Calculations on pyridine adsorbed on hydroxylated α-Al2O3(0001), with 15.3 bridging OH per nm² (coverage 0.73 per nm², intact) with RPA@PBEsol//r2SCAN+rVV10 (remark: not checked against measurements) yield an adsorption energy (negative if bound) of -0.41 eV.
With r2SCAN+rVV10, we obtain for EtCOOH adsorbed on amorphous SiO2 with 2.1 OSiMe3 and 2.1 OH per nm² (molecular adsorption, coverage 0.69 nm⁻²) (remark: not checked against measurements; distant slab atoms move, so it may depend on the cell's size; one small patch, and a learned potential made the glass; the surface is metastable, as it has a lower form; at best metastable, as a reacted form is lower in r2SCAN+rVV10) an adsorption energy (negative if bound) of -0.80 eV.
With HSE06-D3//r2SCAN+rVV10, we obtain for MeSH adsorbed on amorphous Si2N2O with 1.7 NH2, 3.4 OH and 3.4 NH per nm² (molecular adsorption, coverage 0.85 nm⁻²) (remark: not checked against measurements; one small patch, and a learned potential made the glass; the surface is metastable, as it has a lower form) an adsorption energy (negative if bound) of -0.60 eV.
Calculations on adsorbed ZrCl$_4$ on rutile TiO$_2$(110) after fluorination to 5.2 terminal plus 5.2 bridging F per nm² (molecular adsorption, coverage 0.87 nm⁻²) with rev-vdW-DF2//r2SCAN+rVV10 (remark: not checked against measurements; depends on the slab's thickness; the surface is metastable, as it has a lower form) yield an adsorption energy (negative if bound) of -0.44 eV.
With RPA+rSE@PBEsol//r2SCAN+rVV10, we obtain for HBr on fluorinated monoclinic HfO$_2$($\bar{1}$11) with 18.3 F/nm² (molecular adsorption, coverage 0.76 nm⁻²) (remark: not checked against measurements; the surface is metastable, as it has a lower form) an adsorption energy (negative if bound) of -0.36 eV.
Calculations on Ni(acac)2 adsorbed on Ni/Si-terminated NiSi(111) precovered with 2.6 Si per nm² (1.54 nm² cell, acac: acetylacetonate) with r2SCAN+rVV10//rev-vdW-DF2 (remark: the same calculation in rev-vdW-DF2 missed its lab check on clean surfaces) yield an adsorption energy (negative if bound) of -2.38 eV.
Calculations on SiH$_4$/W(110), clean surface (molecular adsorption, coverage 0.88 nm⁻²) with RPBE (remark: the same calculation in r2SCAN+rVV10 missed its lab check; partly dissociated, with a bond stretched by over 18%; at best metastable, as a reacted form is lower in r2SCAN+rVV10) yield an adsorption energy (negative if bound) of -2.18 eV.
With RPBE//rev-vdW-DF2, we obtain for H2O adsorbed on Si-terminated MnP-type RhSi(011) (axes b < a < c) (remark: the same calculation in rev-vdW-DF2 missed its lab check) an adsorption energy (negative if bound) of -0.27 eV.